Computed values

r²SCAN predicts that interstitial H near the interface of SiO2 on Si0.75Ge0.25(110) strained to Si (8.5 Å into the Si0.75Ge0.25 from interface 2, bonded to 2 Si at charge +1, bonded to 1 Si at charge -1, Fermi level at the VBM of Si0.75Ge0.25, against H2 molecules) (remark: one site in one model; not checked against measurements) has a formation energy of the defect with charge q = +1 of 1.26 eV, a formation energy of the defect with charge q = 0 of 1.73 eV and a formation energy of the defect with charge q = -1 of 1.80 eV.